Simulation summary

- a single Mo adatom on W(110) with Co in a quarter of its top layer: transition-state theory on PBEsol (remark: not checked against measurements; the added element's arrangement is assumed) Γ_hop per path in the easiest direction at 25 °C 9.2e-12 s⁻¹, Γ_hop per path in the easiest direction at 100 °C 5e-07 s⁻¹, Γ_hop per path in the easiest direction at 250 °C 0.12 s⁻¹, Γ_hop per path in the easiest direction at 400 °C 120 s⁻¹
- a-InGaZnO (In:Ga:Zn = 5:1:3), O atom (bonded to 3 In at 2.07 to 2.12 Å), defect-free quenched configuration #3: r2SCAN with semicore states (remark: such values missed their lab check; a learned potential made the glass) ¹⁷O quadrupole coupling constant (C_Q) 4.87 MHz
- bare amorphous HfO2 substrate, reaction HfCl4 → HfCl3* + Cl*, 1.19 nm² supercell, gas pressure 10 Pa: transition-state theory on rev-vdW-DF2//r2SCAN+rVV10 (remark: this method missed its lab check on sticking probabilities; an unconfirmed saddle; one patch of a glass that a learned potential made; other bonds change too; the adsorbed molecule has a nearly broken bond; the product can fall back, so it assumes a further step that takes 1 s; with estimated vibrations) log10(r_net / s⁻¹) per site at 150 °C, competing reactions neglected 3.1, log10(r_net / s⁻¹) per site at 250 °C, competing reactions neglected 2.6, log10(r_net / s⁻¹) per site at 350 °C, competing reactions neglected 2.2, log10(r_net / s⁻¹) per site at 450 °C, competing reactions neglected 1.9
- gas-phase reaction Ni(Me-amd)2 → Ni(Me-amd)(CH3) + CH3NCNCH3, Me-amd: N,N'-dimethylacetamidinate: ωB97M(2)//PBE0-D3(BJ) (remark: the same calculation in ωB97M-V missed its lab check on main-group barriers; the saddle lies below the separated products; a bond opens before this saddle, over an unknown barrier; the products need a change of spin) ΔH‡ at 298 K for one step 202.3 kJ mol⁻¹
- gas-phase dissociation HfCl4(NHMe2) → HfCl4 + HNMe2: ωB97M-V//ωB97X-D3(BJ) (remark: not checked against measurements) bond dissociation energy D_0 1.15 eV
- amorphous InGaZnO4 generated with a cooling rate of 270 K/ps, O atom (bonded to 1 In and 2 Ga; 2.92 Å from the defect) at an O vacancy holding two H (charge 0; as two H on metals; the missing O was bonded to 2 In and 2 Zn; nearest metals Zn at 1.8 Å, Zn at 2.0 Å, In at 2.2 Å, Ga at 3.4 Å and Ga at 3.5 Å): LAK on r2SCAN geometries (remark: such values missed their lab check; a learned potential made the glass; includes a lasting rearrangement of the glass) ¹⁷O quadrupole coupling constant (C_Q) 4.26 MHz
- (101)-oriented α-cristobalite SiO2 with a single-silanol surface concentration of 4.9 × 10¹⁴ cm⁻², surface O atom (bonded to H and Si, and to Al of the adsorbate; 0.1 Å below the adsorbate-free surface's top heavy atom) beside the adsorbed product of the step O-AlMe(OiPr)* + O3 → O-AlMe(OCMe2-OOOH)* (earlier: AlMe2(OiPr) monomer binds at O-H and loses Me as CH4), coverage = 0.61/nm2: r2SCAN ΔSCF on r2SCAN+rVV10 geometries (remark: its lab check passed, but had no case like this; the product may have lower forms) BE(O 1s) relative to E_vac of the surface prior to adsorption (single-line experimental calibration) 539.91 eV, O 1s BE shift from the substrate signal 1.94 eV, initial-state component of the O 1s binding energy shift with respect to the substrate line 1.64 eV, O 1s final-state shift vs. the substrate line 0.30 eV
- pseudomorphic Zn on Fe(100), 1 monolayer: r2SCAN+rVV10 Φ 4.13 eV, closest film–substrate contact to Fe, first film layer 2.51 Å, atoms-in-molecules (AIM) charge per atom of the first layer -0.06 e, unsigned Hirshfeld spin moment per atom in the outermost layer 0.18 μ_B
- otherwise hydrogen-terminated Si(110) surface, band of the Si-H stretch of SiH bonded to three Si (one mode per cell) at the reacting site after the step SiH2CH3* → SiH* + CH4(g) (at two bonded surface atoms (Si-SiH2CH3 and Si-H)), cell covering 1.3 square nanometres: rev-vdW-DF2 (remark: the product may have lower forms) harmonic wavenumber 2087 1/cm
- methyl-terminated OSG (SiCOH) with Me/Si ≈ 0.67 (Si27C18O45H54 cell), reaction Si-CH3 + CH3OH → Si-OCH3 + CH4 of one molecule with one Si-CH3 bond, before reaction, with the molecule adjacent to one 1.83 Å bond selected for low transition-state energy, the Si under attack bound to 3 O and 1 C, the leaving C to 3 H and 1 Si at 111°, 111° and 111° from the bond: r2SCAN+rVV10 (remark: the glass is a bond-switching model) atoms-in-molecules (AIM) charge on the Si undergoing attack 3.16 e, net Bader charge on the departing C -0.78 e, q_Bader(O of the molecule) -1.18 e, Bader charge on the transferred H atom 0.62 e
- electron-impact fragmentation of MoO2HCl gas into the cation MoO2Cl⁺ and the atomic anion H⁻: B2GP-PLYP-D3(BJ)//ωB97X-D3(BJ) (remark: not checked against measurements) 0 K thermochemical threshold energy 11.54 eV
- Al3Sc (space group Pm-3m), N trapped at a vacancy of Sc, N next to 4 Al and 1 Sc, including the vacancy's formation, N taken from NH3 with release of H2, removed Sc referred to the pure element: DFT (r2SCAN) (remark: not checked against measurements) solution energy E_sol excluding zero-point energy 2.55 eV, heat of solution with zero-point correction 2.12 eV
- TiO2:Dy,H (rutile, 1 Dy_Ti + 1 H_i in 8 f.u.), minimum-energy configuration among those examined, symmetry P1, at zero applied stress: HSE06 on r2SCAN+rVV10 geometries (remark: not checked against measurements; 4f levels left out) calculated bandgap 3.80 eV
- gas-phase dissociative electron attachment e⁻ + Ta(O)H(OiPr)2 → TaO(OiPr)2⁻ + H: PBE0-D3(BJ)//ωB97X-D3(BJ) (remark: not checked against measurements) 0 K thermochemical threshold energy 2.49 eV
- [Bi(C4H4O6)(H2O)5]⁺(aq), distorted pentagonal bipyramidal, singlet, ligand bound by 1 alcohol O and 1 carboxyl O, protonated at alcohol O and carboxyl O; ligand, in any protonation state: L-tartrate: B3LYP-D4/C-PCM with no outer waters bond length from Bi to the ligand's alcohol O 2.159 Å, Bi–O_carboxyl bond distance 2.308 Å, shortest bond distance between bismuth and an aqua ligand 2.491 Å, longest Bi–OH2 bond length 2.730 Å
- gas-phase reaction SiBr(CH3)3 → Si(CH2)(CH3)2 + HBr: transition-state theory on PBE0-D3(BJ) with Lindemann falloff (remark: the same calculation in ωB97M-V missed its lab check on main-group rates; the saddle lies below the separated products) common logarithm of the gas-phase rate coefficient in s⁻¹ at 300 °C, N2 pressure 100 Pa -12.6
- gas-phase EI fragmentation NiClBr + e⁻ → [NiCl]⁺ + Br + 2e⁻: ωB97M-V//ωB97X-D3(BJ) (remark: not checked against measurements) 0 K thermochemical threshold energy 12.31 eV
- the second intermediate in the aqueous cleavage of the In-O bond of In(OH)2(H2O)-OGa(OH)2(H2O) (a cluster model of an oxide of In, Ga, Zn or Sn, such as IGZO or ITO) by oxalic acid, 3 further explicit waters, etchant at 1 mol/L, a path on which the metal first binds the new group; at this point: with the bond whole and a new group other than water on the metal: ωB97M-V/SMD//B3LYP-D4 WBI of the In–O bond to the leaving group 0.32, IAO charge on the central In atom 1.58 e, IAO charge q(O) of the leaving atom -0.85 e
- the gas-phase dissociation NiH(acac)⁺ → NiH⁺ + acac, acac: acetylacetonato: ωB97M-V//ωB97X-D3(BJ) (remark: not checked against measurements) ΔE_diss(0 K) 3.66 eV
- HfSiO4 (space group I4_1/amd, #141), oxygen divacancy (VO–VO), charge +1, spin 1/2, about C2v symmetry, nucleus: O with 1 Si at 1.65 Å and 2 Hf at 2.10 to 2.25 Å, 3.81 Å from the atom with the most spin, mean of 2 alike: hybrid DFT (HSE06) ¹⁷O HFC principal value Aii (lowest in magnitude) -2.62 MHz, oxygen-17 hyperfine interaction tensor eigenvalue with the middle absolute value -2.75 MHz, ¹⁷O HFC principal value Aii (greatest in magnitude) -7.15 MHz, A_iso^core(¹⁷O) 0.54 MHz
- isolated neutral Ne–Ca diatomic system, most stable electronic state found, E = 0 for the dissociated atoms: scalar-relativistic MP2 (remark: not checked against measurements) pair potential V(r) at r = 2.6 Å 0.291 eV, pair potential V(r) at r = 2.8 Å 0.208 eV, pair potential V(r) at r = 3 Å 0.146 eV, pair potential V(r) at r = 3.25 Å 0.089 eV, pair potential V(r) at r = 3.5 Å 0.051 eV
- clean molybdenum (110) surface, ordered monolayer of the phosphonic acid C18H39O3P (R-PO(OH)2 → RPO3* + H2, R = octadecyl), Γ = 3.58 molecules nm⁻², 1/cell: rev-vdW-DF2 (remark: this kind of calculation missed its lab check; such changes were mostly too negative) WF shift vs. uncoated substrate -1.87 eV
- gas-phase bond fission of IrI2 yielding IrI + I: ωB97M-V//ωB97X-D3(BJ) (remark: not checked against measurements; includes a large, rough spin-orbit shift) bond dissociation energy D_0 2.60 eV
- H_fcc/Ru(0001) at θ_H = 1, N atom (bonded to 2 H and C, and to Ru of the surface) of intact adsorbed BuNH2, coverage = 0.99/nm2: PBEsol ΔSCF on r2SCAN+rVV10 geometries (remark: its lab check passed, but had no case like this) EB(N 1s) (EF = 0, calibrated to one experimental line) 399.38 eV